Computed values

Calculations on the (001) surface of high-temperature clinoenstatite (MgSiO3) (space group C2/c) (7.4 Å film) with revPBE (remark: doubtful: it includes the strain energy of another functional's geometry) yield a surface energy of 1.29 J/m².
With MACE-MPA-0 (machine-learned potential), we obtain for the (100) surface of Zr4PtZn (space group C2/m) (10.7 Å film) a surface energy of 1.90 J/m².
Calculations on a trirutile zinc antimonate(0 0 1) slab (14.0 Å film) with PBE+D3(BJ) (remark: doubtful: it includes the strain energy of another functional's geometry) yield a surface energy of 2.02 J/m².
Calculations on a V₂CO(11-20) slab (space group R-3m) (5.9 Å film) with PBEsol yield a surface energy of 2.55 J/m².
With WC, we obtain for the (100) surface of In3Ga2As5 (space group Imm2) (4.2 Å film) (remark: doubtful: it includes the strain energy of another functional's geometry) a surface energy of 0.52 J/m².
With r2SCAN, we obtain for the (0001) surface plane of Tl (elemental thallium) (space group P6₃/mmc) (8.3 Å film) (remark: doubtful: it includes the strain energy of another functional's geometry) a surface energy of 0.37 J/m². When Tl (phase not stated) is measured, the mean surface energy is 0.562 J/m² (545 K, in vacuum or argon).
Calculations on a Ca₂AgZn(0 1 0) slab (space group Amm2) (4.0 Å film) with PBEsol yield a surface energy of 0.72 J/m².
Calculations on the (010) surface of Al2GeSiO7 (space group Cm) (3.9 Å film) with SCAN (remark: doubtful: it includes the strain energy of another functional's geometry) yield a surface energy of 2.42 J/m².